Calculated properties

* C7H8N2O (C2/c): r2SCAN+rVV10 electric field gradient (EFG) V_zz at oxygen nuclei -15.5 ×10²¹ V/m², η of the EFG at O 0.17, modulus of the oxygen nuclear quadrupole coupling e²Qq/h 9.57 MHz, highest-frequency O NQR line 2.85 MHz
* YZr11 (P6/mmm): r2SCAN meta-GGA electric field gradient (EFG) V_zz at yttrium nuclei 8.51 ×10²¹ V/m², η of the EFG at Y 0.00
* SnB2O3F2 (P31m): r2SCAN meta-GGA electric field gradient (EFG) V_zz at tin nuclei -17.4 ×10²¹ V/m², η of the EFG at Sn 0.00, electric field gradient (EFG) V_zz at boron nuclei 0.33 ×10²¹ V/m², η of the EFG at B 0.00, modulus of the boron nuclear quadrupole coupling e²Qq/h 0.327 MHz, highest-frequency B NQR line 0.163 MHz
* CeMn3Cr4O12 (Im-3): r2SCAN+U electric field gradient (EFG) V_zz at cerium nuclei 0.00 ×10²¹ V/m², electric field gradient (EFG) V_zz at manganese nuclei 9.67 ×10²¹ V/m², η of the EFG at Mn 0.30, modulus of the manganese nuclear quadrupole coupling e²Qq/h 77.1 MHz, highest-frequency Mn NQR line 22.8 MHz, electric field gradient (EFG) V_zz at chromium nuclei -0.76 ×10²¹ V/m²
* LaSeF (Pnma): r2SCAN+rVV10 electric field gradient (EFG) V_zz at fluorine nuclei -1.21 ×10²¹ V/m², η of the EFG at F 0.37
* Fe2CoRhP2 (Pmc21): r2SCAN meta-GGA electric field gradient (EFG) V_zz at cobalt nuclei 1.14 ×10²¹ V/m², η of the EFG at Co 0.74, modulus of the cobalt nuclear quadrupole coupling e²Qq/h 11.6 MHz, highest-frequency Co NQR line 2.33 MHz, electric field gradient (EFG) V_zz at rhodium nuclei -1.77 ×10²¹ V/m², η of the EFG at Rh 0.50
* AgCoTe2 (R-3m): r2SCAN+rVV10 electric field gradient (EFG) V_zz at tellurium nuclei 6.81 ×10²¹ V/m², η of the EFG at Te 0.00
* Ba2Ga2Sn3 (C2/m): r2SCAN meta-GGA electric field gradient (EFG) V_zz at barium nuclei 2.54 ×10²¹ V/m², η of the EFG at Ba 0.86, modulus of the barium nuclear quadrupole coupling e²Qq/h 14.5 MHz, highest-frequency Ba NQR line 8.08 MHz, electric field gradient (EFG) V_zz at gallium nuclei 6.26 ×10²¹ V/m², η of the EFG at Ga 0.10